Calculated properties

With learned potential, on a structure that it relaxed and DFT didn't, we obtain for the orthorhombic YIrGa(2 1 0) surface (Pnma, #62) an adsorption energy of C by a learned potential, which relaxed the structure of 2.63 eV, an adsorption energy of O by a learned potential, which relaxed the structure of -1.13 eV and an adsorption energy of C less that of O by a learned potential, which relaxed the structure of 3.76 eV.